Simulation summary

crystal; symmetry; case; theory; remark; ionisation energy [eV]; experimental value
Cd₂ZnS₂Se(0 1 0) slab; #44; 6.2 Å slab; PW91; -; 5.73; -
hexagonal-diamond Ge(0001) slab; -; 10.0 Å film with H-terminated surfaces; GGA-PBE; -; 4.39; -
Ga₃As₂Sb(0 1 0) slab; #44; 6.3 Å slab; GGA-PBE; -; 4.60; -
Ba3GaN3; -; (0001) film, about 8 Å thick (on the ordered crystal's own axes), with In for the outermost Ga; GGA-PBEsol; -; 3.10; -
SrCaPBr; P4/mmm; (110) surface, 6.1 Å film; GGA-PBEsol; -; 3.57; -
tetragonal HfO₂(1 0 0) slab; -; 7.2 Å slab; GGA-PBE; -; 5.94; -
CdZnSe₂(112̄0) slab; #156; 6.2 Å slab; LDA; -; 5.92; -
antifluorite Li₂O(1 1 1) slab; -; 16.0 Å slab; HSE06@PBE; -; 5.22; -
rock-salt MgO(0 0 1) slab; -; 6.3 Å slab; HSE06@PBE; -; 6.50; MgO (Fm-3m): ionisation energy = 6.7 eV (MIES)
Ti₂AsPCl₂; #6; sheet, 1L; PBE+D3(BJ); doubtful; 5.15; -
MgSiO3; C2/m; (001) surface, 5.6 Å film; r²SCAN; -; 6.66; -
berndtite (SnS₂); #164; sheet, 2-layer; r2SCAN+D3(BJ); -; 7.04; SnS2 (P-3m1): ionisation energy = 6.44 eV (single crystal, 300 K, slight surface contamination, possible band bending, XPS)